DFT results

[r2SCAN+U] MgVBO4 (Cmcm): hole mass (along b) = 6.2 m_e, hole mass (along c) = 9.7 m_e, hole mass (along a) = 11 m_e
[r2SCAN meta-GGA] Cu2Au7 (P-62m): unscreened plasma energy of free electrons = 7.26 eV, least unscreened plasma energy over polarisations = 6.71 eV, plasmonic quality −ε1/ε2 at 633 nm = 1.1, sunlight absorbed by an opaque piece = 23 %, daylight through a 10 nm film = 40 %, width of hyperbolic range = 0.00 eV
[r2SCAN meta-GGA] Ca3PaNp2N6 (C2/m): states at Fermi level with spin-orbit coupling = 0.20 per eV per atom
[r2SCAN meta-GGA] Zn4Ta2O9 (P-3c1): bulk modulus = 178 GPa
[r2SCAN meta-GGA] MnCmOTe2 (C2/m): mean Bader charge (Mn) = 1.06 e, mean Bader charge (Cm) = 1.92 e, mean Bader charge (O) = -1.35 e, mean Bader charge (Te) = -0.81 e
[r2SCAN meta-GGA] YNiZnGe2 (I-4m2): formation energy = -0.59 eV/atom
[r2SCAN+rVV10] Ba2YSe3 (C2/m): field gradient Vzz (Y) = 0.78 ×10²¹ V/m², field gradient's asymmetry (Y) = 0.49
[r2SCAN meta-GGA] HfNbRh6 (P-6m2): colour CIELAB (L*) = 82, colour CIELAB (a*) = -1, colour CIELAB (b*) = -4, colour CIELAB (C*) = 4
[r2SCAN meta-GGA] LaYPdCu (Amm2): shear modulus = 19.8 GPa, Young's modulus = 54.2 GPa, Poisson ratio = 0.37, density = 6.96 g/cm³, hydrostatic bulk modulus = 68.2 GPa, universal anisotropy index = 0.22
[r2SCAN meta-GGA] Ti2Nb4Ge3C3 (C2/c): field gradient Vzz (Ti) = -0.37 ×10²¹ V/m², field gradient's asymmetry (Ti) = 0.20, quadrupole coupling size (Ti) = 2.19 MHz, highest NQR line (Ti) = 0.468 MHz
[r2SCAN+rVV10 shifted to the HSE06 gap] PbLa2Br8 (C2/m): onset of direct absorption at 1 per μm = 3.99 eV, calculated onset above band gap = 0.28 eV, onset of direct absorption at 10 per μm = 4.16 eV, direct absorption at 589 nm = 0.00 per μm, efficiency of an ideal solar cell 0.5 μm thick by direct absorption = 0.1 %
[r2SCAN meta-GGA] YNiAu (C2/m): reflectance (450 nm) = 54 %, reflectance (550 nm) = 56 %, reflectance (633 nm) = 57 %, reflectance (650 nm) = 58 %
[r2SCAN+rVV10] K2AgZnCl5 (Cmc2_1): electrons per atom (filled shells, K 3p) = 6.0, band centre from the valence band top (filled shells, K 3p) = -12.27 eV, electrons per atom (filled shells, Ag 4d) = 9.9, band centre from the valence band top (filled shells, Ag 4d) = -1.61 eV, electrons per atom (filled shells, Zn 3d) = 10, band centre from the valence band top (filled shells, Zn 3d) = -6.53 eV
[r2SCAN meta-GGA] Pt15AgZn4 (P4/mmm): volume = 14.9 Å³/atom
[r2SCAN+U] CoCrPaO6 (P-1): electron density of states mass = 8.2 m_e, effective density of conduction states at 300 K = 5.9e+20 per cm³, distance to the next conduction band of its spin = 0.05 eV, distance to the conduction bottom of the other spin = 0.82 eV, hole mass = 3.6 m_e, hole density of states mass = 4.3 m_e
[r2SCAN meta-GGA] CrAuSn4 (P4/mcc): nearest neighbours (Au–Sn) = 2.77 Å, nearest neighbours (Cr–Sn) = 2.83 Å
[r2SCAN meta-GGA] Ag2AuSn2 (P-1): elastic constant (C11) = 74.4 GPa, elastic constant (C12) = 44.1 GPa, elastic constant (C13) = 62.4 GPa, elastic constant (C22) = 111 GPa, elastic constant (C23) = 57.7 GPa, elastic constant (C33) = 115 GPa
[r2SCAN shifted to the HSE06 gap] Cu2Ge3O8 (C2/m): refractive index at long wavelengths = 1.91, electronic permittivity = 3.64, refractive index at 589 nm = 1.94, birefringence at long wavelengths = 0.137, birefringence at 589 nm = 0.160, Abbe number = 34
[r2SCAN meta-GGA] W2RhB2 (Immm): formation energy = -0.35 eV/atom
[r2SCAN meta-GGA] Mg8Au2Ga (C2/m): calculated band gap = 0.00 eV
[r2SCAN+U+rVV10] RbMnSbCl6 (P312): field gradient Vzz (Cl) = 8.24 ×10²¹ V/m², field gradient's asymmetry (Cl) = 0.96, quadrupole coupling size (Cl) = 16.3 MHz, highest NQR line (Cl) = 9.30 MHz
[r2SCAN+rVV10] C16H4N2S2F6 (P-1): elastic constant (C44) = 6.2 GPa, elastic constant (C55) = 7.9 GPa, elastic constant (C66) = 5.4 GPa, elastic constant (C14) = 1.9 GPa, elastic constant (C15) = -0.1 GPa, elastic constant (C16) = 0.1 GPa
[r2SCAN meta-GGA] Sm-type Gd: width of hyperbolic range = 0.00 eV, mean interband ε2 from 800 to 2500 nm = 31
[HSE06 hybrid DFT] Fr2FeSe2 (Ibam): calculated least direct gap = 2.52 eV, calculated band gap with spin-orbit coupling = 2.33 eV
[r2SCAN+rVV10] Rb2TlAgBr6 (P21/c): volume = 32.2 Å³/atom
[r2SCAN+rVV10 shifted to the HSE06 gap] Al(HPO4)(H2PO4)·H2O (P2_1/c): refractive index at 589 nm (at 44° from a) = 1.56, refractive index at 589 nm (along b) = 1.57, refractive index at 589 nm (at 23° from c) = 1.58
[r2SCAN+rVV10 shifted to the HSE06 gap] Sc2VTe4 (Cm): refractive index at long wavelengths = 3.47, electronic permittivity = 12.1, refractive index at 589 nm = 3.54, birefringence at long wavelengths = 0.206, birefringence at 589 nm = 0.569, onset of direct absorption at 1 per μm = 1.00 eV
[r2SCAN meta-GGA] Sr3Ca2Pd2 (C2/m): colour CIELAB (L*) = 81, colour CIELAB (a*) = -1, colour CIELAB (b*) = 18, colour CIELAB (C*) = 18
[r2SCAN+U+rVV10] VSbF2 (C2/m): volume = 18.4 Å³/atom
[r2SCAN meta-GGA] ScMgRh (I4mm): plasma frequency = 1.78 eV, rms Fermi velocity = 3.52 ×10⁵ m/s, resistivity times mean free path = 59.3 ×10⁻¹⁶ Ω m², lowest plasma frequency = 1.60 eV, highest plasma frequency = 2.10 eV, resistivity times mean free path along best axis = 43.6 ×10⁻¹⁶ Ω m²
[r2SCAN meta-GGA] Sc10RuAl3 (P6_3/mmc): reflectance (450 nm) = 52 %, reflectance (550 nm) = 56 %, reflectance (633 nm) = 58 %, reflectance (650 nm) = 57 %
[r2SCAN shifted to the HSE06 gap] K3Mg2PaO6 (C2/m): refractive index at long wavelengths = 1.77, electronic permittivity = 3.12, refractive index at 589 nm = 1.79, birefringence at long wavelengths = 0.040, birefringence at 589 nm = 0.043, Abbe number = 50